r²SCAN+U run on MnFeF5 [C2/c] finished: heat of formation = -2.74 eV per atom
r²SCAN+U run on CoMnF6 [P2/c] finished: heat of formation = -2.45 eV per atom
r²SCAN run on TiH (titanium monohydride) [P4/nmm] finished: heat of formation = -0.35 eV per atom
r²SCAN+U run on BiCoO4 [I41md] finished: heat of formation = -1.01 eV per atom
r²SCAN run on Mn2CoCuSb2 [I-42d] finished: heat of formation = -0.17 eV per atom
HSE06 run on CaBe2P2 [P-3m1] finished: heat of formation = -0.83 eV per atom
r²SCAN run on V5P3N [P63/mcm], no spin finished: heat of formation = -0.93 eV per atom
r²SCAN run on La7Ni3 [P63mc] finished: heat of formation = -0.20 eV per atom
r²SCAN run on AgTcO(PO4) [C2/c] finished: heat of formation = -1.70 eV per atom
r²SCAN run on Li3La3Sb4 [I-43d] finished: heat of formation = -1.04 eV per atom
PBEsol run on V2N (divanadium nitride) [Pnnm] finished: heat of formation = -1.11 eV per atom [measured: V2N (P-31m): formation enthalpy -264.5 kJ/mol (298 K)]
r²SCAN run on Cs4Pb3P4S15 [P1] finished: heat of formation = -0.82 eV per atom
r²SCAN run on Cs5BiO5 [P1] finished: heat of formation = -1.35 eV per atom
PBE run on Cs5GdSe4 [Pmmn] finished: heat of formation = -1.32 eV per atom
PBE run on AgAuF4 (silver tetrafluoroaurate) [I4/mcm] finished: heat of formation = -1.12 eV per atom
vdW-DF3-opt2 run on irarsite (IrAsS) [P213] finished: heat of formation = -0.62 eV per atom
PBE run on CsFeS2 [I-4m2] finished: heat of formation = -0.72 eV per atom
r²SCAN+rVV10 run on La2O2(CO3) [C2] finished: heat of formation = -3.05 eV per atom
r²SCAN+rVV10 run on Na3B3OBr [I4/mmm] finished: heat of formation = -0.96 eV per atom
r²SCAN run on ScGa2 [Cmmm] finished: heat of formation = -0.57 eV per atom
r²SCAN+rVV10 run on C3N [R-3m] finished: heat of formation = 0.21 eV per atom
r²SCAN+U run on Li2Ni3RuO8 [Cm] finished: heat of formation = -1.28 eV per atom
r²SCAN run on Cd2CrVO6 [P21/c] finished: heat of formation = -1.98 eV per atom
r²SCANh run on Ra2TiPoO6 [I4mm] finished: heat of formation = -2.59 eV per atom
r²SCAN+U run on RbFeCl3 [C2/c] finished: heat of formation = -1.67 eV per atom
r²SCAN run on KNaAu3In [R3m] finished: heat of formation = -0.34 eV per atom
r²SCAN run on (H3O)AsO3 [P21] finished: heat of formation = -1.09 eV per atom [measured: (H3O)AsO3 (phase not stated): formation enthalpy -215.2 kcal/mol (298 K)]
r²SCAN+D4 run on Ge2S3I2 [P-3] finished: heat of formation = -0.37 eV per atom
r²SCAN+rVV10 run on BiPoCl [P3m1] finished: heat of formation = -0.67 eV per atom
r²SCAN+U run on β-lithium metatitanate [C2/c] finished: heat of formation = -2.88 eV per atom [measured: formation enthalpy -1670.7 kJ/mol (298.15 K)]
PBE run on Li5ON [P63/mmc] finished: heat of formation = -0.96 eV per atom
PBE run on Ta10V2O7 [Cmmm] finished: heat of formation = -1.44 eV per atom